Al2 B7 Be1 Tb2 in Amm2; DFT (r2SCAN) (remark: 4f moments left out); net magnetization: 0.00 Bohr magnetons per atom